Calculated properties

r²SCAN run on Ag2ZnAsSe3S (P1) finished: mean distance from Se to its 4 nearest neighbours = 2.562 Å
HSE run on MgHgZn2Se2S2 (Cm) finished: mean distance from Se to its 4 nearest neighbours = 2.539 Å, mean distance from S to its 4 nearest neighbours = 2.445 Å
GGA-PBEsol run on HgZn4Se2S2Te (Pm) finished: mean distance from Se to its 4 nearest neighbours = 2.469 Å, mean distance from S to its 4 nearest neighbours = 2.379 Å
r²SCAN run on CdHgZn6Se8 (Cm) finished: mean distance from Se to its 4 nearest neighbours = 2.511 Å
GGA-PBEsol run on ordered HgSe0.25S0.75 (Cm) finished: mean distance from Se to its 4 nearest neighbours = 2.635 Å, mean distance from S to its 4 nearest neighbours = 2.553 Å
r²SCAN run on Cd3Zn3S2Te3Se (Pm) finished: mean distance from Se to its 4 nearest neighbours = 2.600 Å, mean distance from Te to its 4 nearest neighbours = 2.724 Å
HSE run on Cd8Mg2SeSTe8 (P1) finished: mean distance from Se to its 4 nearest neighbours = 2.671 Å
HSE run on Sn4Hg2Se3Te3 (Pm) finished: mean distance from Se to its 4 nearest neighbours = 2.874 Å
r2SCAN+D3(BJ) run on Ni10As2Te3Se (Amm2) finished: mean distance from Se to its 4 nearest neighbours = 2.319 Å
r²SCAN run on Cu2CdGeSeS3 (Cm) finished: mean distance from Se to its 4 nearest neighbours = 2.475 Å, mean distance from S to its 4 nearest neighbours = 2.351 Å
GGA-PBEsol run on Cu3SbTe3Se (Cm) finished: mean distance from Se to its 4 nearest neighbours = 2.449 Å, mean distance from Te to its 4 nearest neighbours = 2.612 Å
r²SCAN run on Pt5Se4 (P21/c) finished: mean distance from Se to its 4 nearest neighbours = 2.501 Å